Computed values

Q: What does B3LYP-D4/C-PCM give for the second intermediate in the aqueous oxidation of the Ga-P bond of Ga(OH)2(H2O)-PH2 (a cluster model of GaP) by H2O2 with H3O⁺ (3 further explicit waters, etchant at 1 mol/L, its parts already together, multistep oxidation; at this point: with the bond whole and a new group other than water on the metal)?
A: The length of the Ga–P bond to the leaving group is 2.568 angstrom.

Q: What does CCSD(T)//ωB97X-D3(BJ) give for the gas-phase dissociative electron attachment e⁻ + Hf(MeCp)Me → HfMe⁻ + MeCp (remark: not checked against measurements)?
A: The thermodynamic threshold (T = 0 K) is 4.18 eV.

Q: What does HSE give for a Pd dopant on a Sn site in tetragonal rutile tin dioxide (charge -1, spin 1/2, about C2h symmetry, nucleus: O with 1 Pd at 2.04 Å and 2 Sn at 2.05 Å, 2.04 Å from the atom with the most spin, mean of 2 alike)?
A: The ¹⁷O hyperfine coupling (A_xx + A_yy + A_zz)/3 is -20.8 MHz, the electron–nuclear dipolar coupling constant T for ¹⁷O (A∥ = A_iso + 2T) is -3.43 MHz, the ¹⁷O quadrupolar coupling constant C_Q is 8.05 MHz, the asymmetry parameter η is 0.27, the spin density integrated over the atom's Voronoi cell is 0.017 electrons and the s-orbital spin population in the atom's PAW sphere is 0.002 electrons.

Q: What does LDA give for cubic zinc blende AlN with P replacing 2.08% of the anions (Al48PN47 supercell, zero stress) (remark: the same calculation in HSE06 missed its lab check)?
A: The calculated band gap (counting any defect levels) is 2.31 eV.

Task: estimate the HISS result for an N dangling bond (backed by two Si) with S in place of the N near the interface of Si2N2O on Si(001) (0.4 Å into the amorphous Si2N2O from interface 1) (remark: one site in one model; not checked against measurements).
Answer: passivation reaction energy (negative if exothermic) exchanging atoms with orthorhombic S8 and N2 molecules (Fermi level at mid-gap of Si) 0.40 eV

Q: What does RPBE on r²SCAN+rVV10 geometries give for a polar Pca2_1 HfO2(001) slab between two IrAl(110) electrodes held at the same potential (8 cation planes thick, CsCl-type IrAl strained to fit the film, abrupt single-domain model, polarization counted from cubic fluorite, polarized from bottom to top, with one O moved from the film's outermost layer into the electrode at the top interface, one per 79 Å², neutral cell) (remark: the same calculation in r2SCAN+rVV10 missed its lab check)?
A: The energy change on moving that oxygen atom into the electrode is 4.03 eV.

Q: What does PBEsol on rescaled r²SCAN geometries give for cleavage on the (111) plane of InSb (F-43m) (cut between atomic planes 2.84 Å apart, with In outermost on one side and Sb on the other) (remark: not checked against measurements)?
A: The maximum traction under rigid separation (estimated at the r2SCAN peak-traction opening) is 9.46 GPa.

Task: estimate the r²SCAN+rVV10 with HSE06 band edges result for an Ag dopant on an Al site in In3AlAs4 (P-43m, no. 215) (alloy with ordered site occupancies).
Answer: zero-phonon energy for hole capture at a centre of charge -2 0.58 eV, Franck-Condon shift d_FC for capture of a hole by a center of charge -2 0.11 eV, mean energy of the phonons coupled to hole capture by a centre of charge -2 14 meV, Huang–Rhys factor S (lower bound, hole capture, q = -2) 8.4, classical hole capture barrier from the configuration coordinate diagram (initial charge -2) 0.47 eV and spectral width of the emission at T = 300 K (h⁺ capture, initial q = -2) 0.18 eV

Q: What does r²SCAN+rVV10 give for a surface Ga atom (bonded to 4 O; 4.7 Å below the adsorbate-free surface's top heavy atom) beside the adsorbed product of the step O-H* + O-AlCl2* → (O)2AlCl* + HCl (earlier: AlCl3 monomer binds at O-H and loses Cl as HCl) on amorphous InGaZnO4 with 6.9 OH per nm² (coverage 0.86 per nm²) (remark: one small patch, and a learned potential made the glass; the surface is metastable, as it has a lower form; the product may have lower forms)?
A: The minimum Ga–O bond length is 1.84 angstrom and the d_max(Ga–O) is 1.87 angstrom.

Q: What does r²SCAN give for an O atom (neighbours Ga at 1.86 Å (which has 4 O), Ga at 1.89 Å (4 O), Zn at 1.99 Å (4 O); 2.47 Å from the defect) at an O vacancy (charge +2; the missing O was bonded to 2 Ga and 1 Zn; nearest metals Zn at 2.1 Å, Ga at 2.4 Å, Ga at 2.6 Å, Ga at 2.9 Å and Ga at 3.2 Å) in Ga-Zn-O in the amorphous phase (Ga:Zn at. ratio 5:1) (remark: not checked against measurements; a learned potential made the glass; without the cell's charged background, about 0.2 eV higher per unit of positive charge; with the core hole its sign may differ)?
A: The O 1s binding energy shift in the initial-state approximation, relative to the O mean in the pristine film is 0.56 eV and the initial-state oxygen 1s core-electron binding energy minus that of the same atom without the defect is 0.55 eV.

Q: What does PBEsol on r²SCAN geometries give for the recoil ejection of Cl from the surface of initially bare Cu(110), then modified (added Cl: 11.2 per nm²) (kick along the outward normal to the Cl atom, which has 2 Cl-Cu bonds to the surface and is outermost, 0.72 nm² cell at 0 K) (remark: the same calculation in r2SCAN missed its lab check on differences between elements' cohesive energies)?
A: The ΔE for removal of neutral Cl to infinity (all atoms frozen) is 3.77 eV.

Q: What does DD-r²SCAN give for an Al-on-N antisite defect in aluminum nitride (total magnetization (μB): 3 for q = +1, 2 for q = 0) (remark: the carrier changes its orbital on the way; such barriers missed their lab check, and real ones can be far lower)?
A: The activation barrier for capture of an electron at charge +1, Marcus model is 0.94 eV.